Simulation summary

- the Si-terminated fluorite CoSi2(111) / B20 CoSi(001) junction, listed from the bottom up, matched at 5:3 surface cells, strained by up to 2.5%, each crystal's close-packed rows turned from the last one's by 7°: r²SCAN (remark: this method missed its lab check; an idealized interface) work of adhesion W_ad of the CoSi₂ (lower)/CoSi (upper) interface 2.51 J m-2
- cristobalite-like germanium diselenide [I4̄2d, No. 122], H at an interstitial site (Hᵢ): HSE nearest-neighbor H-Se distance (charge state +1) 1.49 angstrom, nearest-neighbor H-Se distance (charge state -1) 1.51 angstrom
- a-SiO₂ with an OH site density of 4.1 sites/nm², reaction benzaldehyde → C7H6O* (in which the surface's O-Si bond parts), 1.45 nm² cell, gas at 10 Pa: transition-state theory on rev-vdW-DF2//r²SCAN+rVV10 (remark: this method missed its lab check on sticking probabilities; one patch of a glass that a learned potential made; the slab has a lower form) activation energy for reaction out of the adsorbed state from the Arrhenius equation at 250 °C 2.01 eV, log10 of the rate constant from the adsorbed state in s⁻¹ at 250 °C -6.9, log10 of the back-reaction rate constant in s⁻¹ at 250 °C -5.0, log10 of the fraction of impinging molecules that react at 250 °C -14.3
- Be and Zr co-doped wurtzite AlN (8.33% and 8.33% of cation sites, respectively), stress-free, one quasi-random Al40Be4Zr4N48 cell: HSE (remark: not checked against measurements) a-axis lattice constant 3.137 angstrom, c-axis lattice parameter 4.942 angstrom
- clean ruthenium (0001) surface, reaction MoO2Cl2 → MoO2Cl* + Cl* at a full inhibitor layer of (dimethylamino)trimethylsilane (bound by SiMe3(NMe2) → SiC5H14N* + ½ H2; 1.9 per nm²), less one molecule per cell,, 1.57 nm² cell, gas at 10 Pa: transition-state theory on r²SCAN+rVV10 (remark: not checked against measurements; an upper limit; with estimated vibrations) log10(net TOF / s⁻¹) at 250 °C, without competing reactions 4.2, log10(net TOF / s⁻¹) at 400 °C, without competing reactions 4.2, log10(net TOF / s⁻¹) at 550 °C, without competing reactions 4.1
- the gas-phase reaction Pt(allyl)2 → Pt(allyl) + allyl: PBE0-D3(BJ) minimum Pt-C distance to the leaving ligand in the reactant 2.100 angstrom, longest Pt–C distance to the leaving group in the reactant 2.153 angstrom, Wiberg-Mayer bond order to the leaving group (total) 1.22, net Bader charge on the leaving group in the reactant -0.15 e, electronic dissociation energy to unrelaxed fragments 470 kJ mol⁻¹
- zincblende gallium arsenide, Sb-on-Ga substitution (Sb_Ga), charge +2, no free-carrier scattering, 1e20 defects/cm³: r²SCAN + T-matrix and Boltzmann transport (remark: this method missed its lab check on dopants that give free carriers; the defect's scattering is probably a little low; the change in the bonds probably reaches beyond the atoms calculated) mode-averaged phonon-defect scattering rate at 0.5 THz with only the interatomic force constants (IFCs) perturbed 0.0052 ns⁻¹, mode-averaged phonon-defect scattering rate at 1 THz with only the interatomic force constants (IFCs) perturbed 0.10 ns⁻¹, mode-averaged phonon-defect scattering rate at 1.5 THz with only the interatomic force constants (IFCs) perturbed 0.69 ns⁻¹, mode-averaged phonon-defect scattering rate at 2 THz with only the interatomic force constants (IFCs) perturbed 9.3 ns⁻¹, mode-averaged phonon-defect scattering rate at 3 THz with only the interatomic force constants (IFCs) perturbed 15 ns⁻¹, mode-averaged phonon-defect scattering rate at 4 THz with only the interatomic force constants (IFCs) perturbed 2.3 ns⁻¹
- beta-silicon nitride [P6₃/m, No. 176], Ge–C defect pair (Ge_Si–C_Si), charge -2: r²SCAN (remark: such values missed their lab check) Si 2p binding energy shift relative to defect-free bulk in the initial-state approximation (single atom 2.8 Å from the defect centre) -0.81 eV, N 1s binding energy shift relative to defect-free bulk in the initial-state approximation (single atom 2.9 Å from the defect centre) -0.71 eV, Si 2p binding energy shift relative to defect-free bulk in the initial-state approximation (single atom 3.0 Å from the defect centre) -2.02 eV, N 1s binding energy shift relative to defect-free bulk in the initial-state approximation (single atom 3.0 Å from the defect centre) -0.70 eV, initial-state N 1s BE shift vs. pristine bulk (one atom at 3.3 Å from the defect center, lower-valued of 2 distinct environments there) -1.30 eV, N 1s BE shift vs. defect-free bulk in the initial-state approximation (single atom 3.3 Å from the defect centre, higher-valued of 2 environments at this distance) -0.81 eV
- gas-phase reaction AsH2Et → AsH + C2H6: transition-state theory on ωB97M-V//PBE0-D3(BJ) (remark: not checked against measurements; the products need a change of spin) common logarithm of the unimolecular rate coefficient in the high-pressure limit (s⁻¹), 200 °C -8.6, common logarithm of the unimolecular rate coefficient in the high-pressure limit (s⁻¹), 300 °C -4.7, common logarithm of the unimolecular rate coefficient in the high-pressure limit (s⁻¹), 400 °C -2.0
- a-InGaZnO₄ (cooling rate 3 K/ps), O atom (bonded to 2 Ga and 1 Zn; 2.97 Å from the defect) at an O vacancy holding two H (charge 0; as two H on metals; the missing O was bonded to 2 In and 1 Ga; nearest metals Ga at 1.9 Å, In at 2.0 Å, In at 2.5 Å, Zn at 3.1 Å and Ga at 3.4 Å): r²SCAN (remark: not checked against measurements; a learned potential made the glass; with the core hole its sign may differ) initial-state oxygen 1s core-electron binding energy minus its mean value in the film without defects 0.12 eV, initial-state contribution to the O 1s binding energy shift, referenced to the same atom with no defect present -0.06 eV
- hydroxylated monoclinic HfO2(-111), with 2.3 terminal OH and 2.3 bridging OH per nm², reaction SiMe3(NMe2) → SiMe3* + NMe2* (with further changes of bonds; SiMe3(NMe2) = (dimethylamino)trimethylsilane), 1.31 nm² cell, gas at 10 Pa: transition-state theory on rev-vdW-DF2//r²SCAN+rVV10 (remark: this method missed its lab check on sticking probabilities; a lower path may exist; with estimated vibrations) log10 of the rate constant from the adsorbed state in s⁻¹ at 250 °C 0.9
- gaseous SiCl(NH3), name: amminechlorosilicon: ωB97M-V//ωB97X-D3(BJ) silicon 3p content of the orbital vacated by vertical electron removal 87 %, chlorine 3p content of the orbital vacated by vertical electron removal 9 %, RMS radius of the vertically ionized orbital 1.8 angstrom
- gas-phase EI fragmentation CH₂Br₂ + e⁻ → [CHBr₂]⁺ + H + 2e⁻: B2GP-PLYP-D3(BJ)//ωB97X-D3(BJ) (remark: this method's mean absolute error is over its lab check's limit) reaction threshold energy from thermochemistry at 0 K 12.07 eV
- Sc-substituted ZnO (P63mc, Zn-site dopant fraction 2.78%, dopant concentration 1.2×10²¹ cm⁻³), periodic array of neutral dopants, at the undoped r2SCAN lattice, no spin-orbit coupling: TASK on r²SCAN geometries (remark: not checked against measurements) E_F − E_C 1.116 eV
- diamond cubic silicon, Si–In defect pair (Siᵢ–In_Si), charge 0, spin 1/2, about Cs symmetry, nucleus: Si with 4 Si at 2.36 to 2.37 Å, 4.72 Å from the atom with the most spin: r²SCAN on HSE06 geometries (remark: probably depends on the cell's size; the isotropic part lacks core polarization) Si-29 contact hyperfine constant -81.7 MHz, silicon-29 dipolar hyperfine coupling constant (A∥ − A_iso)/2 -1.74 MHz
- the reaction H2O* + Cl* → HCl* + OH* on Mo(111): r²SCAN+rVV10//rev-vdW-DF2 (remark: the same calculation in rev-vdW-DF2 missed its lab check; freeing the products takes more than this barrier; a lower minimum lies just before the saddle; only an estimate, as no saddle converged; a reactant or product has no intact minimum) activation barrier with respect to the separately adsorbed reactants 1.64 eV